Calculated properties

Pd2Cu2Sn (C2/m), +3% biaxial strain in the (001) plane | WC+SOC | density of electronic states g(E) within roughly 0.2 eV on either side of the Fermi level: 0.405 states/eV per atom
Ga2N8Sc3Y3 (R3m) | AM05 (remark: doubtful: it includes the strain energy of another functional's geometry) | E_form: -1.34 eV/atom
GaBr2 (gallium dibromide) (C2/m), at 1.5 GPa | rev-vdW-DF2 | calculated band gap Eg: 2.09 eV
HfPt7 (Fm-3m) | PET-OMAD-S (machine-learned potential) | lowest ω_opt(Γ) (< 0 if imaginary): 84.52 1/cm
Ge2NbZr2 (P4/mbm) | PBEsol | E_form: -0.84 eV/atom
C3HfNTa4 (Cm), -0.5% uniaxial strain along [100] | r2SCAN | reflectance (589 nm): 58.95 % | n at 589 nm: 3.292 | optical extinction coefficient at a wavelength of 589 nm: 3.695 | n at 193 nm: 2.131 | optical extinction coefficient at a wavelength of 193 nm: 1.819
LaAsO4 (lanthanum arsenate) (I4_1/amd), -3% biaxial strain in the (001) plane | HSE06+BSE (remark: doubtful) | exciton binding energy (lowest direct state): 0.836 eV | BSE refractive index at 589 nm: 1.914
CoNi3S4 (P-43m) | SOGGA | net magnetization: 0.17 Bohr magnetons per atom
MgO2Zn (Cm), -0.8% biaxial strain in the (001) plane | PBEsol | average volume per atom: 11.8 Å^3/atom
GeHgTe4Zn2 (C2/m) | PET-OMAD-S (machine-learned potential) | E_form: -0.12 eV/atom
Ni2NpPb2 (I4/mmm) | LDA (remark: doubtful: it includes the strain energy of another functional's geometry) | E_form: 0.46 eV/atom
C7H4Cl2O (P2_1), -1.5% biaxial strain in the (001) plane | HISS | electron effective mass: 3.19 mₑ